When magnesium boron nitride (P6_3/m, #176) is calculated with r2SCAN, the hole polaron mass is 3.8 m_e.
When GaInAg2Te2Se2 (C2, #5) is calculated with r²SCAN+rVV10 and r²SCAN, the hole polaron mass is 0.57 m_e.
When lithium beryllium silicate (C222_1, #20) is calculated with r2SCAN, the hole polaron mass is 9.5 m_e.
We ran r2SCAN on UCd2O5 (C2/c, #15) and found that its hole polaron mass is 10 m_e.
When SnHgS (P3m1, #156) is calculated with r²SCAN+rVV10 and r²SCAN, the hole polaron mass is 0.42 m_e.
We ran r²SCAN+rVV10 and r²SCAN on MgSr2Sb2 (Cmc2_1, #36) and found that its hole polaron mass is 0.75 m_e.
When Ag2Ba3S4 (C2/m, #12) is calculated with r²SCAN+rVV10 and r²SCAN, the hole polaron mass is 2.5 m_e.
When AlInCu2Se3S (P1, #1) is calculated with r2SCAN, the hole polaron mass is 0.94 m_e.